crystal  space group  case  lab value  method  remark  result
PSiTe2Y4  P2/m  neutral tellurium-on-silicon antisite defect (TeSi), 32-site supercell  -  hybrid DFT (HSE06)  -  density of states within about 0.4 eV of the Fermi level 0.284 states/eV per atom
In3NiSi2Y3  P31m  neutral yttrium interstitial (Y_{i}), 27-site supercell  -  DFT-PBEsol  -  density of states within about 0.4 eV of the Fermi level 0.540 states/eV per atom
AgAuCa2Pb4  P-4m2  -  -  r²SCAN+SOC  -  density of states within about 0.4 eV of the Fermi level 0.444 states/eV per atom
Ti3Cr3CN5  P3m1  -  -  DFT (r2SCAN)  not the ground state  density of states within about 0.4 eV of the Fermi level 0.366 states/eV per atom; spin polarisation near the Fermi level 37.05 %; largest spin moment on one atom 2.597 μB
ordered W1.5Mo1.5Al  Pmm2  -  -  HSEsol  -  density of states within about 0.4 eV of the Fermi level 0.344 states/eV per atom; shear modulus (Hill average) 153.0 GPa; Young's modulus (Hill average) 386.5 GPa; Poisson's ratio (Hill average) 0.263; longitudinal speed of sound in a polycrystal 6.172 km/s; transverse speed of sound in a polycrystal 3.498 km/s
Mg2ZnIn8  P4/mmm  neutral O interstitial, 33-atom cell  -  N12  -  density of states within about 0.4 eV of the Fermi level 0.409 states/eV per atom
GaGeMn  P4/nmm  -  ordered moment = 1.66 μB (Cu2Sb type, for Mn, M(I) site)  BLYP  -  density of states within about 0.4 eV of the Fermi level 0.599 states/eV per atom; spin polarisation near the Fermi level -37.86 %; largest spin moment on one atom 1.727 μB
CrFe2Pt9  P4/mmm  -  -  DFT-PBEsol  not the ground state  density of states within about 0.4 eV of the Fermi level 1.137 states/eV per atom; spin polarisation near the Fermi level -7.64 %; largest spin moment on one atom 3.318 μB
Ag6Sn2Sr  P4/mmm  -  -  GAM  -  density of states within about 0.4 eV of the Fermi level 0.330 states/eV per atom
Hf2GeSb  R3m  Ga substituting for Sb, 1 in 13  -  TM  -  density of states within about 0.4 eV of the Fermi level 0.547 states/eV per atom
Co2Cu5Pt  Cmmm  neutral copper monovacancy (VCu) (next to 4 Co, 6 Cu and 2 Pt), 32-site supercell  -  DFT-PBEsol  -  density of states within about 0.4 eV of the Fermi level 0.943 states/eV per atom; spin polarisation near the Fermi level -65.19 %; largest spin moment on one atom 1.694 μB
CuO6PoRa2  Fm-3m  neutral oxygen monovacancy (VO), 40-site supercell  -  DFT-PBEsol  -  density of states within about 0.4 eV of the Fermi level 0.238 states/eV per atom
hexagonal palladium silicide  -  -  -  vdW-DF3-opt2  -  density of states within about 0.4 eV of the Fermi level 0.232 states/eV per atom
NbS6SnTi  Cm  bismuth atom occupying a tin lattice site (BiSn), with 16.7% bismuth  -  rVV10  -  density of states within about 0.4 eV of the Fermi level 0.333 states/eV per atom
Cu2O3 (copper(III) oxide)  Cmmm  neutral copper interstitial (Cu_{i}), 30-site supercell  -  DFT (r2SCAN)  -  density of states within about 0.4 eV of the Fermi level 0.391 states/eV per atom; spin polarisation near the Fermi level -22.88 %; net spin moment of the cell 8.053 μB; largest spin moment on one atom 0.741 μB
Pd2Pt3Zn4  P-3m1  neutral zinc monovacancy (VZn) (next to 3 Pd, 4 Pt and 1 Zn), 36-site supercell  -  DFT (LDA)  -  density of states within about 0.4 eV of the Fermi level 0.347 states/eV per atom
C2N5Zr7  P-1  neutral nitrogen-on-carbon antisite defect (NC), 28-site supercell  -  HISS  -  density of states within about 0.4 eV of the Fermi level 0.246 states/eV per atom
CuGa3Pd4Y2  C222  silver atom occupying a palladium lattice site (AgPd) (site 2 of 3), substitution level 1/12  -  TM  -  density of states within about 0.4 eV of the Fermi level 0.545 states/eV per atom
Ca3Pd2Sn3  P-1  neutral calcium monovacancy (VCa) (14-fold site), 32-site supercell  -  DFT (r2SCAN)  doubtful: the average over energy may be far from the value at the Fermi level itself, and can even change the other way  density of states within about 0.4 eV of the Fermi level 0.422 states/eV per atom
Cu3NiPd4  P4/mmm  neutral copper-on-palladium antisite defect (CuPd), 32-site supercell  -  DFT-PBEsol  -  density of states within about 0.4 eV of the Fermi level 0.950 states/eV per atom; spin polarisation near the Fermi level -33.53 %; net spin moment of the cell 5.175 μB; largest spin moment on one atom 0.848 μB
La2Au3Zn6  P31m  -  -  hybrid DFT (HSE06)  -  density of states within about 0.4 eV of the Fermi level 0.498 states/eV per atom
Si8Ti7V  Pmmm  manganese atom occupying a titanium lattice site (Mn_{Ti}) (site 5 of 5), substitution level 1/14  -  DFT (r2SCAN)  -  density of states within about 0.4 eV of the Fermi level 0.580 states/eV per atom; spin polarisation near the Fermi level 0.63 %; net spin moment of the cell 3.377 μB; largest spin moment on one atom 3.190 μB
Al3Ru2Zn  P4/mmm  lithium atom occupying a zinc lattice site (LiZn), substitution level 1/4  -  DFT-PBEsol  doubtful  density of states within about 0.4 eV of the Fermi level 0.358 states/eV per atom
Al6RhZn2  P31m  neutral zinc-on-aluminum antisite defect (ZnAl) (13-fold site), 27-site supercell  -  hybrid DFT (HSE06)  -  density of states within about 0.4 eV of the Fermi level 0.297 states/eV per atom
AsPt3Y  I4mm  gold atom occupying a platinum lattice site (AuPt) (8-fold site), substitution level 1/15  -  DFT (r2SCAN)  -  density of states within about 0.4 eV of the Fermi level 0.426 states/eV per atom
InPt4Sr2Zn3  P-4m2  tin atom occupying an indium lattice site (SnIn), substitution level 1/4  -  DFT (r2SCAN)  -  density of states within about 0.4 eV of the Fermi level 0.344 states/eV per atom
S2Sn3Te2  P-1  selenium atom occupying a tellurium lattice site (SeTe), substitution level 1/10  -  DFT (r2SCAN)  -  density of states within about 0.4 eV of the Fermi level 0.341 states/eV per atom
CSi11  P-4m2  neutral carbon interstitial (C_{i}), 48-site supercell  -  hybrid DFT (HSE06)  -  density of states within about 0.4 eV of the Fermi level 0.054 states/eV per atom
CaGaZn3  I4mm  indium atom occupying a gallium lattice site (InGa), substitution level 1/5  -  r²SCAN+SOC  -  density of states within about 0.4 eV of the Fermi level 0.381 states/eV per atom
HfMgSc14  P4/mmm  neutral scandium monovacancy (VSc) (site 3 of 5), 32-site supercell  -  HSEsol  -  density of states within about 0.4 eV of the Fermi level 1.212 states/eV per atom
As4BiLa5  R-3m  -  -  DFT (r2SCAN)  -  density of states within about 0.4 eV of the Fermi level 0.154 states/eV per atom
Ir3Ru3V2  Pm  neutral ruthenium-on-vanadium antisite defect (Ru_{V}) (site 1 of 2), 32-site supercell  -  DFT-PBEsol  -  density of states within about 0.4 eV of the Fermi level 0.841 states/eV per atom